Calculated properties

At the r²SCAN level, Hg$_{Hf}$ in monoclinic HfO$_2$ (net spin 1 μB at charge -3 and 0 μB at charge -4, in a metastable form at charge -4) (remark: one charge is never the lowest (negative U); one vibration describes it poorly; the host also self-traps holes; such barriers missed their lab check, and real ones can be far lower) shows a classical capture barrier from the configuration-coordinate curves (hole capture at charge -4) of 2.26 eV.